DFT results

C6I2F4 in P21/c was studied in r2SCAN+rVV10, where its valence-band separation E_v1 − E_v2 equals 0.13 eV. C7H7Br in P2_1 was studied in r2SCAN+rVV10, where its valence-band separation E_v1 − E_v2 equals 0.00 eV. Li2BiPaO6 in R-3 was studied in DFT (r2SCAN), where its valence-band separation E_v1 − E_v2 equals 0.38 eV. half-Heusler ScAuSn in F-43m was studied in DFT (r2SCAN), where its valence-band separation E_v1 − E_v2 equals 0.00 eV. Within r2SCAN+rVV10, C18H15AgN4O4 in P-1 is found to have a valence-band separation E_v1 − E_v2 of 0.47 eV. Within DFT (r2SCAN), CsBrF4 in Immm is found to have a valence-band separation E_v1 − E_v2 of 0.33 eV. AcMg2VN4 in Pmn2_1 was studied in DFT (r2SCAN), where its valence-band separation E_v1 − E_v2 equals 0.08 eV. Within r2SCAN+rVV10, AgInCl4 in P-42c is found to have a valence-band separation E_v1 − E_v2 of 0.00 eV. Within DFT (r2SCAN), LiCdSbF6 in P312 is found to have a valence-band separation E_v1 − E_v2 of 2.48 eV. Within r2SCAN+rVV10, CaSb4Te7 in P-3m1 is found to have a valence-band separation E_v1 − E_v2 of 0.19 eV. Within r2SCAN+rVV10, SmBrClF in R3m is found to have a valence-band separation E_v1 − E_v2 of 0.00 eV. Ba3Bi2 in I-42d was studied in r2SCAN+rVV10, where its valence-band separation E_v1 − E_v2 equals 0.00 eV. Within r2SCAN+rVV10, Ba2ScGaSe5 in Cmc2_1 is found to have a valence-band separation E_v1 − E_v2 of 0.00 eV. Within DFT (r2SCAN), TlNbWO6 in Imma is found to have a valence-band separation E_v1 − E_v2 of 0.00 eV. InSeI in P3m1 was studied in r2SCAN+rVV10, where its valence-band separation E_v1 − E_v2 equals 0.01 eV. Within DFT (r2SCAN), In2TeO6 in P42/mnm is found to have a valence-band separation E_v1 − E_v2 of 0.21 eV.